r²SCAN predicts that a Zn atom (bonded to 4 O; 2.91 Å from the defect) at interstitial H (charge +1; as a hydroxyl; nearest metals Zn at 2.5 Å, Ga at 2.5 Å, In at 2.6 Å, Zn at 2.6 Å and In at 2.9 Å) in InGaZnO$_{4}$ (amorphous) (remark: not checked against measurements; a learned potential made the glass; includes a lasting rearrangement of the glass; without the cell's charged background, about 0.2 eV higher per unit of positive charge; with the core hole its sign may differ) has an initial-state Zn 1s binding-energy shift (relative to its element's mean in the defect-free film) of 0.51 eV and an initial-state Zn 1s binding-energy shift (relative to the same atom without the defect) of 0.04 eV.